First-principles data

SCAN+rVV10 predicts that CdBaB2O5 (C2, monoclinic) has a mean atomic volume of 13.5 Å3/atom.
SevenNet-l3i5+D3(BJ) (machine-learned potential) predicts that VSrF6 (R-3m, rhombohedral) (+2% (11-20) biaxial strain) has a mean atomic volume of 13.3 Å3/atom.
vdW-DF3-opt1 predicts that α-elemental nitrogen (Pa-3, cubic) has a mean atomic volume of 19.9 Å3/atom.
r2SCAN+SOC gives YAg2RbCl6 (R-3, rhombohedral) a mean atomic volume of 31.6 Å3/atom.